With PBE0-D3(BJ) on r2SCAN+rVV10 geometries, we obtain for one CO molecule in amorphous SiO2 with one OH group per six Si atoms (Si36O75H6 model) (remark: not checked against measurements; the glass is a bond-switching model) an energy of solution at the energetically preferred site (w.r.t. the free gas, negative means bound, median of 5 model cells) of -0.33 eV. Calculations on one CO molecule in amorphous SiOC (9 at.% C, no H, modeled as Si42C10O64) with r2SCAN on r2SCAN+rVV10 geometries (remark: not checked against measurements; the glass is a bond-switching model; for the intact gas, which may also react with the glass) yield an energy of solution at the energetically preferred site (w.r.t. the free gas, negative means bound, median of 5 model cells) of -0.12 eV.